At the r²SCAN level, Sr2SnMoO6 (No. 14) shows an E_form of -2.5 eV atom⁻¹. According to r²SCAN, Ca2MnPd3Ge4 (No. 115) has a bulk modulus B of 91 GPa. At the r²SCAN level, Mg2IrZn (No. 59) shows an iridium 5d density of states at the Fermi energy per eV per iridium atom of 0.50 and a zinc 3d density of states at the Fermi energy per eV per zinc atom of 0.007. At the r²SCAN level, V3MoRh2 (No. 65) shows a distance between the nearest vanadium and molybdenum atoms of 2.60 Å and a distance between the nearest vanadium and rhodium atoms of 2.62 Å. According to r²SCAN, Zn2TeS (No. 115) has a hole effective mass in the ab plane of 0.38 m_e and a c-axis hole mass m_h,c of 0.78 m_e. At the r2SCAN+rVV10 shifted to the HSE06 gap level, CsYCdS3 (Cmcm) shows a refractive index extrapolated to infinite wavelength of 2.17, an optical dielectric constant of 4.71, an index of refraction at 589 nm of 2.26, a long-wavelength birefringence of 0.105, a refractive-index anisotropy at 589 nm of 0.127 and an Abbe coefficient of 17. At the r²SCAN level, Zr3Ni4Ge4 (No. 71) shows an electric field gradient (EFG) V_zz at nickel nuclei of 0.97 ×10²¹ V/m², an electric field gradient asymmetry η at the nickel nucleus of 0.61, a Ni quadrupolar coupling magnitude of 3.79 MHz and a highest Ni NQR frequency of 2.01 MHz. At the r2SCAN+SOC level, Ca2FeIr4Si3 (No. 115) shows an orbital magnetic moment of iron with spins along c of 0.053 Bohr magnetons and a m_L(Fe) with spins along the a direction of 0.054 Bohr magnetons. At the r²SCAN level, Sr2MgPd4Zn3 (No. 115) (remark: metallic, and in good metals electrons carry most of the heat) shows a bulk/shear modulus ratio of 3.06, a longitudinal sound velocity v_L of 4.01 km s⁻¹, a shear wave velocity of 1.91 km s⁻¹, an average acoustic velocity of 2.15 km s⁻¹, a Debye temperature (Θ_D) of 236 K and a minimum lattice thermal conductivity of 0.59 W/m-K. At the r²SCAN level, ZrMnAs2 (No. 129) shows a mean atomic volume of 17 A^3/atom. According to r2SCAN+SOC, perovskite calcium zirconium sulfide has a r2SCAN+SOC band gap of 1.53 eV. At the r2SCAN+U level, sodium iron(II) phosphate (NaFePO4) (No. 62) shows an electric field gradient (EFG) V_zz at sodium nuclei of -0.94 ×10²¹ V/m², an electric field gradient asymmetry η at the sodium nucleus of 0.97, a Na quadrupolar coupling magnitude of 2.36 MHz, a highest Na NQR frequency of 1.35 MHz, an electric field gradient (EFG) V_zz at iron nuclei of 12.2 ×10²¹ V/m² and an electric field gradient asymmetry η at the iron nucleus of 0.48.